Simulation summary

Within DD-PBE0 on HSE06 geometries, Au on Si's site next to B on Si's site in diamond cubic Si (Fd-3m) (charge +1, spin 1/2, about C3v symmetry) (remark: sensitive to the k-mesh) is found to have a total spin population on the Au atoms of 0.12 electrons, a total spin population on the B atoms of 0.24 electrons and a total spin population on the Si atoms of 0.64 electrons. Within HSE06, Au on Si's site in α-quartz SiO2 (P3221) (charge -2, spin 1/2, about C1 symmetry) is found to have a total spin population on the Au atoms of 0.61 electrons, a total spin population on the O atoms of 0.38 electrons and a total spin population on the Si atoms of 0.01 electrons. Au at an interstitial site (Au_{i}) in m-HfO2 (charge +2, spin 1/2, about Ci symmetry) was studied in DD-PBE0 on HSE06 geometries (remark: this charge is never the stable one), where its total spin population on the Au atoms equals 0.45 electrons, its total spin population on the Hf atoms equals -0.02 electrons and its total spin population on the O atoms equals 0.57 electrons. Au at an interstitial site (Au_{i}) in β-Si3N4 (charge 0, spin 1/2, about C3h symmetry) was studied in DD-PBE0 on HSE06 geometries, where its total spin population on the Au atoms equals 0.44 electrons, its total spin population on the N atoms equals 0.49 electrons and its total spin population on the Si atoms equals 0.07 electrons.